Simulation summary

Within TASK, the SiO$_2$/4H-SiC(11$\bar{2}$0) interface with one nearby C atom replaced by Si (distance to interface 2: 3.7 Å, within 4H-SiC, site coordination: 4 Si) (remark: one site in one model; a metastable level in HSE06; includes a wider rearrangement of the stack; not converged with the cell's size; the same calculation in HSE06 missed its lab check) is found to have a (+1/0) charge transition level above the VBM of 4H-SiC of 0.91 eV.